Calculated properties

Crystal & Symmetry & Case & Method & Remark & Result \\
\hline
silicon substituting for aluminum at the (211) twin boundary in θ-CuAl₂ & - & lowest-energy site, one solute atom per 0.74 nm² & r2SCAN & - & nearest Cu neighbour distance from the Si solute 2.40 Å; nearest Al neighbour distance from the Si solute 2.63 Å; Q_Bader(Si solute) -1.14 e; atomic volume of the Si solute (Voronoi) 14.8 Å^3 \\
Pd2Al3 & P-3m1 & Pd on Al's site paired with one Al vacancy & r2SCAN & this method missed its lab check on diffusion in compounds; its lowest form is 2 × Al vacancy plus Pd interstitial & effective E_f of the defect in stoichiometric material at 300 °C 4.08 eV \\